Relaxed structures from a DFT study of Sc on Ga's site next to Zn on Ga's site in GaN (P63mc)

They can include metastable forms, forms that only their symmetry keeps from distorting, and reference structures, such as a clean host or a free molecule. Many lattices were held, and may come from another functional. Learned potentials proposed many of the starting structures, and made any amorphous part.

A supercell with the defect (76 Ga, 78 N, 1 Sc and 1 Zn atoms, charge -1), relaxed in r2SCAN:
156
Lattice="11.1438 -2.7574 5.1846 -1.592 -8.2721 10.3692 6.3679 -5.5148 -10.3692" pbc="T T T"
N 7.96 -6.503 -8.444
Ga 6.378 -7.345 -7.787
N 6.363 -7.352 -5.827
N 9.543 -7.356 -5.825
N 12.706 -7.356 -5.826
N 4.763 -4.6 -5.807
Ga 6.373 -9.184 -5.194
Ga 4.777 -6.435 -5.182
Ga 7.955 -6.42 -5.187
Ga 11.124 -6.431 -5.188
N 6.378 -9.186 -3.244
N 9.555 -9.193 -3.234
N 12.733 -9.194 -3.231
N 15.912 -9.193 -3.232
N 4.775 -6.438 -3.227
N 7.958 -6.442 -3.221
N 11.133 -6.434 -3.231
N 3.181 -3.681 -3.231
N 6.358 -3.673 -3.223
Ga 4.78 -10.082 -2.604
Ga 7.962 -10.109 -2.596
Ga 11.143 -10.112 -2.592
Ga 14.329 -10.11 -2.592
Ga 6.37 -7.352 -2.591
Ga 9.545 -7.355 -2.591
Ga 12.722 -7.353 -2.593
Ga 15.912 -7.347 -2.578
Ga 4.776 -4.596 -2.593
Ga 7.958 -4.594 -2.609
N 6.49 -12.936 -0.681
N 4.778 -9.992 -0.674
N 3.21 -1.867 -0.65
N 7.963 -10.107 -0.648
N 11.147 -10.111 -0.638
N 14.326 -10.11 -0.639
N 9.555 -7.352 -0.637
N 12.732 -7.353 -0.639
N 3.171 -7.327 -0.639
N 6.38 -7.331 -0.637
N 4.783 -4.602 -0.639
N 7.965 -4.59 -0.647
N 11.147 -4.599 -0.642
Sc 4.79 -11.958 -0.019
Ga 8.006 -11.957 0.012
Ga 11.16 -11.95 0.007
Ga 14.332 -11.947 -0.004
Ga 3.177 -9.161 0.004
Ga 6.384 -9.163 0.003
Ga 9.553 -9.191 0.005
Ga 12.736 -9.189 0.002
Ga 4.778 -6.434 0.001
Ga 7.967 -6.423 -0.002
Ga 11.144 -6.435 0.002
Ga 14.326 -6.436 0.002
Ga 3.193 -3.687 0.003
Ga 6.373 -3.678 -0.004
Ga 1.622 -0.953 0.009
N 8.021 -11.916 1.928
N 14.326 -11.942 1.945
N 9.551 -3.687 1.939
N 9.551 -14.706 1.951
N 4.706 -11.91 2.004
N 11.163 -11.948 1.957
N 3.174 -9.171 1.956
N 6.37 -9.19 1.955
N 9.559 -9.177 1.955
N 12.735 -9.187 1.954
N 1.585 -6.428 1.955
N 4.779 -6.438 1.954
N 7.961 -6.433 1.952
N 11.145 -6.43 1.953
N 3.194 -3.691 1.954
N 6.371 -3.677 1.952
Zn 6.374 -12.872 2.603
Ga 9.545 -12.858 2.588
Ga 12.741 -12.868 2.596
Ga 4.769 -10.109 2.606
Ga 7.965 -10.125 2.587
Ga 11.141 -10.111 2.591
Ga 14.325 -10.106 2.593
Ga 6.371 -7.359 2.592
Ga 12.734 -7.35 2.596
Ga 3.179 -7.345 2.592
Ga 9.554 -7.349 2.594
Ga 1.59 -4.586 2.586
Ga 4.778 -4.599 2.591
Ga 7.958 -4.598 2.592
Ga 11.145 -4.592 2.59
Ga 3.17 -1.834 2.585
Ga 6.358 -1.836 2.59
N 14.224 -15.684 4.509
N 9.553 -12.866 4.548
N 1.595 -10.112 4.541
N 7.961 -10.108 4.548
N 11.142 -10.109 4.547
N 6.365 -7.36 4.547
N 9.551 -7.353 4.548
N 3.183 -7.35 4.544
N 12.732 -7.345 4.548
N 1.593 -4.593 4.539
N 4.773 -4.6 4.545
N 7.942 -4.618 4.544
N 11.14 -4.594 4.537
N 6.37 -12.868 4.623
N 12.739 -12.868 4.55
N 4.773 -10.1 4.563
Ga 12.703 -14.715 5.187
Ga 4.785 -11.956 5.175
Ga 7.948 -11.954 5.185
Ga 11.141 -11.95 5.185
Ga 3.184 -9.189 5.185
Ga 6.369 -9.199 5.188
Ga 9.547 -9.194 5.186
Ga 12.726 -9.18 5.187
Ga 1.595 -6.428 5.177
Ga 4.777 -6.437 5.182
Ga 7.954 -6.447 5.188
Ga 11.14 -6.428 5.189
Ga 3.184 -3.673 5.18
Ga 6.361 -3.679 5.184
Ga 9.53 -3.701 5.184
N 12.71 -14.708 7.14
N 11.142 -11.946 7.139
N 3.183 -9.189 7.136
N 6.37 -9.193 7.144
N 9.549 -9.193 7.14
N 1.607 -6.428 7.122
N 4.782 -6.434 7.133
N 7.959 -6.437 7.141
N 11.132 -6.443 7.139
N 7.966 -11.942 7.152
Ga 9.55 -12.868 7.774
Ga 12.737 -12.869 7.77
Ga 1.597 -10.116 7.776
Ga 4.774 -10.112 7.776
Ga 7.962 -10.111 7.783
Ga 11.141 -10.109 7.777
Ga 0.035 -7.37 7.766
Ga 3.192 -7.352 7.775
Ga 6.369 -7.355 7.777
Ga 9.551 -7.356 7.78
N 4.782 -10.112 9.73
N 7.966 -10.105 9.74
N 11.143 -10.109 9.734
N 3.225 -7.359 9.719
N 6.38 -7.353 9.727
N 9.556 -7.356 9.736
Ga 7.962 -11.951 10.359
Ga 11.147 -11.955 10.361
Ga 3.188 -9.193 10.369
Ga 6.367 -9.188 10.366
Ga 9.555 -9.191 10.388
N 11.148 -11.961 12.307
N 6.36 -9.187 12.314
N 9.557 -9.193 12.355
Ga 7.936 -10.125 12.948
